Computed values

1. the Σ3 (110) twist grain boundary in fluorite CoSi2: r²SCAN nearest-neighbour Co–Co spacing (minimum) 2.46 Å, minimum Co-Si distance 2.21 Å, nearest-neighbour Si–Si spacing (minimum) 2.42 Å